The reaction O-H* + AlH3(NMe3) → O-AlH2(NMe3)* + H2 (AlH3(NMe3) = trihydrido(trimethylamine)aluminium) on amorphous SiO₂ film surface with an areal OH density of 4.1/nm² (supercell area 1.45 nm², p_gas = 10 Pa) was studied in transition-state theory on optB88-vdW//r²SCAN+rVV10 (remark: r2SCAN+rVV10 missed its lab check on sticking probabilities; one patch of a glass that a learned potential made; the slab has a lower form), where its log₁₀ of the net reaction rate per surface site (s⁻¹) at 150 °C, side reactions ignored equals 4.4, its log₁₀ of the net reaction rate per surface site (s⁻¹) at 250 °C, side reactions ignored equals 4.4, its log₁₀ of the net reaction rate per surface site (s⁻¹) at 350 °C, side reactions ignored equals 4.3 and its log₁₀ of the net reaction rate per surface site (s⁻¹) at 450 °C, side reactions ignored equals 4.3.
Within transition-state theory on r²SCAN+rVV10, the reaction AlCl3 → AlCl2* + Cl* at a full inhibitor layer of aniline (bound by aniline → C6H6N* + ½ H2; 2.7 per nm²), less one molecule per cell, on clean W(110) (supercell area 1.48 nm², p_gas = 10 Pa) (remark: not checked against measurements; the product can fall back, so it assumes a further step that takes 1 s; with estimated vibrations) is found to have a log₁₀ of the net reaction rate per surface site (s⁻¹) at 150 °C, side reactions ignored of 0.5, a log₁₀ of the net reaction rate per surface site (s⁻¹) at 250 °C, side reactions ignored of 0.4 and a log₁₀ of the net reaction rate per surface site (s⁻¹) at 350 °C, side reactions ignored of 0.3.